First-principles data

| Formula | Space group | Case | Method | Longest Ge–neighbour distance in the first coordination sphere [Å] | Average strain perpendicular to the loading direction [%] |
|---|---|---|---|---|---|
| palladium platinum germanide Pd₂Pt₄Ge₃ | Amm2, no. 38 | +2% axial strain in the [010] direction | r2SCAN meta-GGA | 2.855 | -0.773 |
| titanium platinum germanide TiPtGe₂ | Pmc2₁, no. 26 | -1.5% axial strain in the [010] direction | GGA-PBEsol | 2.897 | 0.705 |